At the HISS level, an In monovacancy near the interface of Al2O3-capped, As-terminated In0.5Ga0.5As(001) (d = 8.4 Å from interface 2 into In0.5Ga0.5As, bottom As-terminated (001) face of In0.5Ga0.5As facing Al2O3, 4-fold As coordination) (remark: one site in one model; a metastable level in HSE06; the defect moves or rebonds away from this site; not converged with the cell's size; the same calculation in HSE06 missed its lab check) shows an E(+2/+1) − EV, with EV of In0.5Ga0.5As of 0.05 eV.